TiO<sub>2</sub>(112) (I4<sub>1</sub>/amd)/AlInP<sub>2</sub>(100) (P-4m2) [zincblende (110)], fit 2
functional: r2SCAN+rVV10 with HSE06 band edges
valence band discontinuity ΔE<sub>v</sub> (positive if higher in TiO<sub>2</sub>): -2.29 eV
conduction band discontinuity ΔE<sub>c</sub> (positive if higher in TiO<sub>2</sub>): -0.881 eV

junction between CaZr<sub>x</sub>Ge<sub>1−x</sub>O<sub>3</sub> (x = 0.5) and AgNbO<sub>3</sub>, strained to CaZr<sub>0.5</sub>Ge<sub>0.5</sub>O<sub>3</sub> (001)
functional: a dielectric-dependent hybrid + SOC
remark: this method failed a lab check: barrier for electrons
conduction band discontinuity ΔE<sub>c</sub> (positive if higher in AgNbO<sub>3</sub>): -3.00 eV

Ti<sub>2</sub>NbC<sub>3</sub> (Pnma, orthorhombic)
functional: r2SCAN
volume per atom: 10.5 Å³/atom

Fm-3m MgO(100) on F-43m TiCoSb(100)
functional: r2SCAN+rVV10 with HSE06 band edges
valence band discontinuity ΔE<sub>v</sub> (positive if higher in MgO): -2.48 eV
conduction band discontinuity ΔE<sub>c</sub> (positive if higher in MgO): 2.81 eV